Simulation summary

When Rb$_{2}$CsAsBr$_{6}$ (P2$_{1}$/c) is calculated with r2SCAN+rVV10, the field gradient Vzz (Cs) is 5.33 ×10²¹ V/m², the field gradient's asymmetry (Cs) is 0.84, the quadrupole coupling size (Cs) is 0.442 MHz, the highest NQR line (Cs) is 0.088 MHz, the field gradient Vzz (Rb) is 2.93 ×10²¹ V/m² and the field gradient's asymmetry (Rb) is 0.47. When C$_{9}$H$_{15}$F$_{3}$O$_{3}$ (P6$_{3}$) is calculated with r2SCAN+rVV10, the field gradient Vzz (O) is -19.1 ×10²¹ V/m², the field gradient's asymmetry (O) is 0.94, the quadrupole coupling size (O) is 11.8 MHz, the highest NQR line (O) is 3.16 MHz, the field gradient Vzz (F) is 27.9 ×10²¹ V/m² and the field gradient's asymmetry (F) is 0.01. We ran r2SCAN+rVV10 on C$_{11}$H$_{14}$ClNOS (P2$_{1}$) and found that its field gradient Vzz (Cl) is 34.6 ×10²¹ V/m², its field gradient's asymmetry (Cl) is 0.14, its quadrupole coupling size (Cl) is 68.4 MHz and its highest NQR line (Cl) is 34.3 MHz. We ran DFT-r2SCAN on Sr2MgNiIn6 (P-3m1) and found that its field gradient Vzz (In) is -8.88 ×10²¹ V/m², its field gradient's asymmetry (In) is 0.29, its quadrupole coupling size (In) is 166 MHz and its highest NQR line (In) is 27.4 MHz. We ran DFT-r2SCAN on Zn$_{9}$Pd$_{3}$Y (C2/m) and found that its field gradient Vzz (Y) is 3.87 ×10²¹ V/m² and its field gradient's asymmetry (Y) is 0.62. When GeTe2F12 (Pnnm) is calculated with DFT-r2SCAN, the field gradient Vzz (Ge) is -0.42 ×10²¹ V/m², the field gradient's asymmetry (Ge) is 0.70, the quadrupole coupling size (Ge) is 1.99 MHz, the highest NQR line (Ge) is 0.318 MHz, the field gradient Vzz (Te) is -50.8 ×10²¹ V/m² and the field gradient's asymmetry (Te) is 0.05. We ran DFT-r2SCAN on AlZnHf$_{2}$ (Amm2) and found that its field gradient Vzz (Zn) is 5.40 ×10²¹ V/m², its field gradient's asymmetry (Zn) is 0.02, its quadrupole coupling size (Zn) is 15.9 MHz, its highest NQR line (Zn) is 4.77 MHz, its field gradient Vzz (Al) is 2.25 ×10²¹ V/m² and its field gradient's asymmetry (Al) is 0.04. We ran DFT-r2SCAN on Cd$_{2}$Na$_{2}$O$_{3}$ (P2$_{1}$/c) and found that its field gradient Vzz (Na) is 1.73 ×10²¹ V/m², its field gradient's asymmetry (Na) is 0.63, its quadrupole coupling size (Na) is 4.34 MHz, its highest NQR line (Na) is 2.31 MHz, its field gradient Vzz (Cd) is 14.4 ×10²¹ V/m² and its field gradient's asymmetry (Cd) is 0.53. When Ta$_{2}$Ce$_{5}$O$_{12}$ (C2/m) is calculated with r2SCAN+U, the field gradient Vzz (Ta) is -22.4 ×10²¹ V/m², the field gradient's asymmetry (Ta) is 0.36, the quadrupole coupling size (Ta) is 1715 MHz and the highest NQR line (Ta) is 363 MHz. When AcLiSbH (P3m1) is calculated with DFT-r2SCAN, the field gradient Vzz (Li) is 0.044 ×10²¹ V/m², the field gradient's asymmetry (Li) is 0.00, the quadrupole coupling size (Li) is 0.042 MHz, the highest NQR line (Li) is 0.021 MHz, the field gradient Vzz (Ac) is 7.38 ×10²¹ V/m² and the field gradient's asymmetry (Ac) is 0.00. We ran DFT-r2SCAN on ZnNi$_{2}$Mg$_{2}$ (P4/mbm) and found that its field gradient Vzz (Mg) is 1.56 ×10²¹ V/m², its field gradient's asymmetry (Mg) is 0.45, its quadrupole coupling size (Mg) is 7.50 MHz, its highest NQR line (Mg) is 2.17 MHz, its field gradient Vzz (Ni) is 1.58 ×10²¹ V/m² and its field gradient's asymmetry (Ni) is 0.29. We ran DFT-r2SCAN on Zn$_{3}$Ag$_{2}$Cu$_{2}$ (C2/m) and found that its field gradient Vzz (Cu) is -0.75 ×10²¹ V/m², its field gradient's asymmetry (Cu) is 0.76, its quadrupole coupling size (Cu) is 4.00 MHz, its highest NQR line (Cu) is 2.18 MHz, its field gradient Vzz (Ag) is 2.67 ×10²¹ V/m² and its field gradient's asymmetry (Ag) is 0.33. We ran DFT-r2SCAN on Ni$_{7}$Y$_{3}$B$_{2}$ (R$\bar{3}$m) and found that its field gradient Vzz (B) is -0.30 ×10²¹ V/m², its field gradient's asymmetry (B) is 0.00, its quadrupole coupling size (B) is 0.298 MHz and its highest NQR line (B) is 0.149 MHz. We ran DFT-r2SCAN on CuSnF5 (C2/c) and found that its field gradient Vzz (Cu) is -1.84 ×10²¹ V/m², its field gradient's asymmetry (Cu) is 0.66, its quadrupole coupling size (Cu) is 9.79 MHz, its highest NQR line (Cu) is 5.24 MHz, its field gradient Vzz (Sn) is 15.1 ×10²¹ V/m² and its field gradient's asymmetry (Sn) is 0.52. We ran r2SCAN+rVV10 on BeKSbSe$_{3}$ (P2$_{1}$/m) and found that its field gradient Vzz (K) is -0.90 ×10²¹ V/m², its field gradient's asymmetry (K) is 0.25, its quadrupole coupling size (K) is 1.31 MHz, its highest NQR line (K) is 0.662 MHz, its field gradient Vzz (Be) is -0.13 ×10²¹ V/m² and its field gradient's asymmetry (Be) is 0.06. When CeSrRb$_{2}$S$_{4}$ (P2/m) is calculated with r2SCAN+rVV10, the field gradient Vzz (Sr) is 3.89 ×10²¹ V/m², the field gradient's asymmetry (Sr) is 0.55, the quadrupole coupling size (Sr) is 28.7 MHz, the highest NQR line (Sr) is 4.66 MHz, the field gradient Vzz (Ce) is 10.3 ×10²¹ V/m² and the field gradient's asymmetry (Ce) is 0.71. We ran r2SCAN+U on CoLi$_{2}$P$_{2}$O$_{7}$ (C2/c) and found that its field gradient Vzz (Li) is -0.066 ×10²¹ V/m², its field gradient's asymmetry (Li) is 0.94, its quadrupole coupling size (Li) is 0.063 MHz, its highest NQR line (Li) is 0.036 MHz, its field gradient Vzz (Co) is 16.6 ×10²¹ V/m² and its field gradient's asymmetry (Co) is 0.06. When MgSr$_{8}$ (I4/mmm) is calculated with DFT-r2SCAN, the field gradient Vzz (Mg) is -0.01 ×10²¹ V/m². When Ca2Zn6Ge3 (P-62m) is calculated with DFT-r2SCAN, the field gradient Vzz (Ca) is -0.17 ×10²¹ V/m², the field gradient's asymmetry (Ca) is 0.00, the quadrupole coupling size (Ca) is 0.169 MHz, the highest NQR line (Ca) is 0.036 MHz, the field gradient Vzz (Ge) is -4.27 ×10²¹ V/m² and the field gradient's asymmetry (Ge) is 0.63. When Cs2LiPaSe4 (P2/m, no. 10) is calculated with r2SCAN+rVV10, the field gradient Vzz (Li) is 0.022 ×10²¹ V/m², the field gradient's asymmetry (Li) is 0.51, the quadrupole coupling size (Li) is 0.021 MHz, the highest NQR line (Li) is 0.011 MHz, the field gradient Vzz (Pa) is -24.7 ×10²¹ V/m² and the field gradient's asymmetry (Pa) is 0.99. When Zn$_{2}$AuCa$_{5}$ (I4/mcm) is calculated with DFT-r2SCAN, the field gradient Vzz (Zn) is -3.19 ×10²¹ V/m², the field gradient's asymmetry (Zn) is 0.70, the quadrupole coupling size (Zn) is 9.41 MHz and the highest NQR line (Zn) is 2.62 MHz. We ran DFT-r2SCAN on VTiGe (I4/mmm) and found that its field gradient Vzz (Ti) is -2.73 ×10²¹ V/m², its field gradient's asymmetry (Ti) is 0.00, its quadrupole coupling size (Ti) is 16.3 MHz, its highest NQR line (Ti) is 3.49 MHz, its field gradient Vzz (V) is -1.42 ×10²¹ V/m² and its field gradient's asymmetry (V) is 0.06. When GaAu$_{3}$Pd$_{6}$ (P2$_{1}$/m) is calculated with DFT-r2SCAN, the field gradient Vzz (Ga) is 2.37 ×10²¹ V/m², the field gradient's asymmetry (Ga) is 0.36, the quadrupole coupling size (Ga) is 9.82 MHz and the highest NQR line (Ga) is 5.02 MHz. When Bi$_{4}$Eu$_{3}$Li$_{4}$ (Immm) is calculated with r2SCAN+rVV10, the field gradient Vzz (Li) is -0.01 ×10²¹ V/m².